According to SevenNet-0 (machine-learned potential), MoTa7 (space group P4/mmm) (+2% isotropic strain within the (001) plane) has an energy relative to the unstrained cell of 5.741 meV/atom and a mean in-plane stress, positive in tension of 2.471 GPa.